ωB97X-D3(BJ) predicts that the transition state of the gas-phase reaction HfCpCl3 + SiH3OH → Hf(OSiH3)Cl3 + CpH (singlet path; second reactant: a molecular model of a lone silanol, in its smallest model; surface modeled: silica) has a H-C distance (forming bond) of 1.35 Å and a Mayer bond index for the forming H-C bond of 0.52.
ωB97X-D3(BJ) predicts that the transition state of the gas-phase reaction Ru(EtCp)2 + C6H5OH → Ru(OC6H5)(EtCp) + EtCpH (singlet path; second reactant: a molecular model of a phenolic hydroxyl; surface modeled: an oxidised carbon mask, or a resist; EtCpH: 1-ethylcyclopentadiene) has a H-C distance (forming bond) of 1.32 Å and a Mayer bond index for the forming H-C bond of 0.57.
ωB97X-D3(BJ) predicts that the transition state of the gas-phase protolysis Pt(MeCp)(CH3)3 + HI → Pt(CH3)3I + MeCpH (singlet path; MeCpH: 1-methylcyclopentadiene) has a H-C distance (forming bond) of 1.33 Å and a Mayer bond index for the forming H-C bond of 0.44.
ωB97X-D3(BJ) predicts that the reactant complex of the gas-phase reaction Al(CH3CH(CH3)O)(CH3)2 + SiH3OH → Al(CH3CH(CH3)O)(OSiH3)(CH3) + CH4 (singlet; second reactant: a molecular model of a lone silanol, in its smallest model; surface modeled: silica) has a r_H–C (bond formed during the reaction) of 3.65 Å and a H-C MBO (bond formed on reaction) of 0.00.